Computed values

AsP$_3$Se$_6$ [Cm] / rev-vdW-DF2 / volume 22.6 Å³ per atom
Sc5Co [C2/m], (100) surface, 5.1 Å film / HSE06 / work function 3.45 eV